Q: What does r2SCAN+rVV10 give for the (01-12) surface of Sn5Te6 (R-3m) (ending in Sn over Te, Te, Te, Sn, Sn and Sn)?
A: The outer atoms move out from slab middle (Sn) is -0.17 Å.

Task: estimate the DFT (r2SCAN) result for a double perovskite Ba₂ScNbO₆(111) slab (outermost layer a half-occupied layer of Sc, subsurface BaO₃).
Answer: outer atoms move out from slab middle (Sc) -0.30 Å

Q: What does DFT (r2SCAN) give for the (001) surface of Sr2Pd (Pnma) (ending in Sr over Pd, Sr and Sr)?
A: The outer atoms move out from slab middle (Sr) is -0.38 Å.

Task: estimate the DFT (r2SCAN) result for an AgAl(SO₄)₂(110) slab (C2/m) (outermost layer a half-occupied layer of O, subsurface S, a half-occupied layer of O and 2 O).
Answer: outer atoms move out from slab middle (O) -0.01 Å

Task: estimate the r2SCAN+U result for an ilmenite-type MnSnO₃(101̄4) slab (outermost layer O, subsurface 2 O).
Answer: outer atoms move out from slab middle (O) -0.04 Å

Task: estimate the DFT (r2SCAN) result for a Fe₃GaGe₂(101̄0) slab (P6/mmm) (outermost layer a half-occupied layer of FeGa, subsurface Ge).
Answer: outer atoms move out from slab middle (Fe) -0.11 Å and outer atoms move out from slab middle (Ga) 0.08 Å

Q: What does DFT (r2SCAN) give for a CuMoO₄-III(001) slab (outermost layer O, subsurface O and Mo)?
A: The outer atoms move out from slab middle (O) is 0.79 Å.

Q: What does r2SCAN+rVV10 give for an Y₂CoC(105) slab (Immm) (outermost layer a half-occupied layer of Y, subsurface a half-occupied layer of CoC, a half-occupied layer of Y and Y)?
A: The outer atoms move out from slab middle (Y) is -0.08 Å.